1. AlRh4Mg3 (space group Im-3m), (100)-oriented surface: DFT (PBEsol) surface energy γ 2.13 J m-2
2. Ga3O3N (space group P63/m), (11-21) surface: r2SCAN meta-GGA surface energy γ 1.24 J m-2